First-principles data

Compound, Symmetry, Functional, Remark, Formation energy from the elements [eV atom⁻¹]
ZrSiP2, "Pm, monoclinic", r2SCAN+SOC, doubtful: it includes the strain energy of another functional's geometry, -0.85
lanthanum rhodium platinum phosphide (La2RhPtP2), "P-6m2, hexagonal", SevenNet-l3i5 (machine-learned potential), -, -1.33